DFT results

crystal, space group, system, functional, theoretical electronic band gap [eV], lab value
CsCdInP2, "C2/m, no. 12", "(100) surface plane, 20.5 Å film", TASK, 1.68, -
Ag2Cr2TiSe6, "P-31m, no. 162", "(10-10) surface plane, 10.8 Å film", HSEsol, 0.69, -
HfTiSe3Te, "Pm, no. 6", -, HSE06+D3(BJ), 0.00, -
SrSn2Te3, "Pmc2_1, no. 26", "(110) surface plane, 8.0 Å film", r²SCAN+rVV10, 1.15, -
BaPd2Au, "R-3m, no. 166", "(11-20) surface plane, 11.6 Å film", hybrid DFT (HSE06), 0.00, -
CuGePS, "R3m, no. 160", "(11-20) surface plane, 3.7 Å film", r²SCAN+rVV10+SOC, 1.36, -
Pt2Cu, "Cmcm, no. 63", "(001) surface plane, 3.9 Å film", DFT-PBEsol, 0.00, -
Hg3Zn2SeTe4, "Imm2, no. 44", -, hybrid DFT (HSE06), 0.54, -
Sc5AgSe8, "F-43m, no. 216", -, hybrid DFT (HSE06), 2.16, -
BaRh2In, "R-3m, no. 166", "(11-20) surface plane, 4.6 Å film", hybrid DFT (HSE06), 0.00, -
GeSi4, I41/amd, -, DFT (r2SCAN), 0.66, "Si0.8Ge0.2 (alloy, amorphous): optical gap = 1.62 eV (film, hydrogenated (a-Si1-xGex:H), glow discharge)"
Co2PdAu5Ni6, "C2, no. 5", -, DFT (r2SCAN), 0.00, -
Sr2NiCu3Si2, P3m1, -, hybrid DFT (HSE06), 0.00, -
MgLa2VO6, "R-3, no. 148", "(11-20) surface plane, 8.3 Å film", HISS, 3.81, -
ScTe4, "P4/mcc, no. 124", -, DFT-PBEsol, 0.00, -
Mg2Cd3S4Se, "R3m, no. 160", "(11-20) surface plane, 6.2 Å film", HSE12s, 3.13, -
LaAu2ZnAl, -, "(100) film, about 8 Å thick", DFT-PBEsol, 0.00, -
AgCu6, "Immm, no. 71", "(110) surface plane, 4.2 Å film", hybrid DFT (HSE06), 0.00, -
La3Co, "Pnma, no. 62", "(001) surface plane, 13.0 Å film", DFT (r2SCAN), 0.00, "bulk La3Co (D0_11, Pnma): band gap = 0 eV (a metal, no gap)"
Sr4HgPb2, "R-3m, no. 166", "(0001) surface plane, 9.2 Å film", hybrid DFT (HSE06), 0.45, -
AgC4N3, Ima2, "sheet, 2 layers", HISS, 5.04, -
CaRhSn2, Cmcm, "(001) surface, 14.9 Å film", r²SCAN+SOC, 0.00, -
KLiMnCl6, "P312, no. 149", -, HSE12s, 2.19, -
Pt6Ga8Ge, R-3, "(10-11) surface, 11.8 Å film", hybrid DFT (HSE06), 0.00, -
HfZrCN, "P3m1, no. 156", -, hybrid DFT (HSE06), 0.00, -
Pt2BiSbAs2, "P2_1, no. 4", -, hybrid DFT (HSE06), 0.00, -
CaInF6, -, "(001)-oriented slab, about 13 Å thick", DFT (LDA), 0.00, -
Zr3Au2Zn4, -, "(001)-oriented slab, about 14 Å thick ({10-11} on the underlying hexagonal axes), with Hg for the outermost Zn", DFT-PBEsol, 0.00, -
MoWRu4Ni4, Amm2, -, MS2, 0.00, -
Ag4CuIn, "P3m1, no. 156", "(11-20) surface plane, 4.4 Å film", DFT (r2SCAN), 0.00, -
Cs2CaClI3, "Immm, no. 71", "(010) surface plane, 12.1 Å film", HISS, 5.20, -
Ba6IrO2, "C2/m, no. 12", -, DFT-PBEsol, 0.00, -